Within r2SCAN+rVV10, Sb substituting for Se in Mo2SSeTe2 (space group P1) (1 in 6) is found to have a substitution energy E_sub of 1.98 eV.
A Ta-for-Mo substitution (TaMo) in NbMoSi2C4 (space group P3m1, trigonal) (site fraction 1/4) was studied in PET-MAD-S 1.6 (machine-learned potential), where its substitution energy E_sub equals -1.02 eV.